At the HSE06 level, BeBrCl (Ima2) shows a magnetic moment of 0.00 μB/atom.
At the HSE06 level, PmTeCl (P4/nmm) (remark: 4f levels left out) shows a computed electronic band gap of 0.99 eV.
According to r2SCAN, TlCu2InTe4 (I-4) has a formation energy from the elements of -0.27 eV per atom.
According to r²SCAN+U, tripotassium hexafluoronickelate (C2/m) has a magnetic moment of 0.30 μB/atom.
At the r2SCAN level, LiNdPb6 (Fm-3m) (remark: 4f moments left out) shows a magnetic moment of 0.00 μB/atom.
At the PBE level, CsHSO3 (R3m) shows a formation energy from the elements of -1.41 eV per atom.
According to r²SCAN+U, Al3CrO6 (R3) (gap: HSE06, wavelength: 589, thickness: 500) has a computed E_P at the smallest direct gap of 0.00 eV.
According to r²SCAN+U, BiCoAsO6 (P1) (remark: the magnetic order is undecided) has a magnetic moment of 0.11 μB/atom.